Simulation summary

amorphous SiO<sub>2</sub> film with TaN(001) top and bottom electrodes and 4.0 × 10¹⁴ cm⁻² of extra oxygen, Si atom (bonded to 3 O at 1.65 to 1.70 Å and 1 Si at 2.41 Å; 1.2 Å from the defect's centre; 5.1 Å into the amorphous SiO2 from the electrode's outer plane) at an O vacancy (3.9 Å into the amorphous SiO2 from the electrode's outer plane) in a stack | r2SCAN (remark: one small model of the interface) | Bader partial charge q of silicon (ground state) 2.37 e | increase in electron population on the core-hole atom from states within about 1 eV of the Fermi energy 0.10
single interstitial Si atom in a-Ni<sub>50</sub>Ta<sub>50</sub>, initial guess: largest voids, structure relaxed, mean across sites | r2SCAN (remark: a learned potential made the glass) | electrons lost by Si at its resting site (Bader analysis) -0.57 e | volume enclosed by the zero-flux surfaces around Si at its equilibrium site 14.4 Å3 | Si magnetic moment at the energy minimum 0 μB | distance from Si to its nearest neighbor at rest 2.25 Å
(101) surface of α-cristobalite SiO<sub>2</sub> with a single-silanol density of 4.9 nm⁻², Si atom (in C8H24GeO2SbSi2; bonded to 3 C and Sb; one of 2 alike) of the adsorbed product of the step O-Ge(OMe)3* + Sb(SiMe3)3 → O-Ge(OMe)2(Sb(SiMe3)2)* + SiMe3(OMe) (earlier: Ge(OMe)4 binds at O-H and loses OMe as MeOH), at a coverage of 0.61/nm² | r2SCAN on r2SCAN+rVV10 geometries (remark: the product may have lower forms; less sure, as electrons probably drifted into a level that the hole pulls down) | QTAIM charge of Si in the presence of the core hole, including the hole's charge 1.23 e | increase in the adsorbate's Bader electron population with the core hole (an overestimate of the charge transfer) 0.07